First-principles data

Task: estimate the r²SCAN result for tetragonal ordered Co3Ge0.5Si0.5 (space group No. 123).
Answer: magnetic moment per atom 1.11 Bohr magnetons per atom

Task: estimate the r²SCAN result for tetragonal Ce2CuIn8 (space group No. 123).
Answer: magnetic moment per atom 0.00 Bohr magnetons per atom